Computed values

r2SCAN gives an O atom (bonded to 3 Ga; 3.55 Å from the defect) at an O vacancy holding one H (charge -1; as H on metal; the missing O was bonded to 1 Ga and 3 Zn; nearest metals Zn at 2.0 Å, Ga at 2.0 Å, In at 2.1 Å, Zn at 2.8 Å and Ga at 2.9 Å) in amorphous InGaZnO4 (cooled at 3 K/ps) (remark: not checked against measurements; a learned potential made the glass; metals trap two of the electrons, and in HSE06 such forms are almost never as stable as charge +1; without the cell's charged background, about 0.2 eV higher per unit of positive charge; with the core hole its sign may differ) an initial-state chemical shift of the O 1s binding energy from its mean in the defect-free film of -0.03 eV and a change in the atom's initial-state O 1s binding energy on introducing the defect of -0.37 eV.